Calculated properties

## ordered WTe0.5Se1.5 (P-6m2)
r2SCAN+rVV10 results
avg. Bader charge (W): 1.06 e
avg. Bader charge (Te): -0.32 e
avg. Bader charge (Se): -0.60 e

## Na2Ca2F7 (P-4m2)
r²SCAN results
avg. Bader charge (Na): 0.90 e
avg. Bader charge (Ca): 1.70 e
avg. Bader charge (F): -0.74 e

## PdPt6Cu (P4/mmm)
r²SCAN results
avg. Bader charge (Pd): 0.18 e
avg. Bader charge (Pt): -0.11 e
avg. Bader charge (Cu): 0.50 e

## HfFe4B2 (P4_2/mnm)
r²SCAN results
avg. Bader charge (Hf): 1.71 e
avg. Bader charge (Fe): 0.06 e
avg. Bader charge (B): -0.97 e

## LiSr2PtN2 (Pmmm)
r²SCAN results
avg. Bader charge (Li): 0.85 e
avg. Bader charge (Sr): 1.43 e
avg. Bader charge (Pt): -0.27 e
avg. Bader charge (N): -1.72 e

## Sr2AlO3F (P4/nmm)
r²SCAN results
avg. Bader charge (Sr): 1.60 e
avg. Bader charge (Al): 2.57 e
avg. Bader charge (O): -1.63 e
avg. Bader charge (F): -0.88 e

## NiTi3V2(PO4)6 (R3)
r2SCAN+U results
avg. Bader charge (Ni): 1.47 e
avg. Bader charge (Ti): 2.47 e
avg. Bader charge (V): 1.66 e
avg. Bader charge (P): 3.90 e
avg. Bader charge (O): -1.48 e

## Ba2CaUS6 (P21/c)
r2SCAN+rVV10 results
avg. Bader charge (Ba): 1.53 e
avg. Bader charge (Ca): 1.50 e
avg. Bader charge (U): 2.20 e
avg. Bader charge (S): -1.13 e

## YHf2Ga2 (P4/mbm)
r²SCAN results
avg. Bader charge (Y): 1.26 e
avg. Bader charge (Hf): 0.83 e
avg. Bader charge (Ga): -1.46 e

## K3RhV2O8 (P-3m1)
r²SCAN results
avg. Bader charge (K): 0.86 e
avg. Bader charge (Rh): 1.57 e
avg. Bader charge (V): 2.21 e
avg. Bader charge (O): -1.07 e

## Ti4Ni15Ga (P4/mmm)
r²SCAN results
avg. Bader charge (Ti): 1.46 e
avg. Bader charge (Ni): -0.42 e
avg. Bader charge (Ga): 0.45 e

## NbTeS4 (P-1)
r2SCAN+rVV10 results
avg. Bader charge (Nb): 1.71 e
avg. Bader charge (Te): 0.58 e
avg. Bader charge (S): -0.57 e